EAM (force field) run on W2Ag (P-3m1, #164) finished: volume = 17.0 Å³ per atom